Q: What does optB88-vdW give for tetragonal ordered Sc0.5In0.5N [P4/mmm, no. 123] (uniaxial [001] strain of +1.5%, laterally clamped)?
A: The E(ε) − E(0) is 2.267 meV/atom and the tension-positive uniaxial stress is 3.832 GPa.

Task: estimate the DFT-PBE result for trigonal MgCd3Zn2O6 [P3m1, no. 156] (under +1.12% shear between [11-20] and [1-100]).
Answer: E(ε) − E(0) 0.156 meV/atom and σ_shear 0.301 GPa

Q: What does EAM (force field) give for Fe4Co5Ni [P4/mmm] (+3% uniaxial strain along [100], other dimensions held)?
A: The E(ε) − E(0) is 6.312 meV/atom and the tension-positive uniaxial stress is 5.836 GPa.

Q: What does DFT-PBE give for SnSi4C5 [I-4m2] (-1.5% biaxial strain in the (100) plane)?
A: The E(ε) − E(0) is 8.062 meV/atom and the direction-averaged in-plane stress σ_ip (positive for tension) is -7.521 GPa.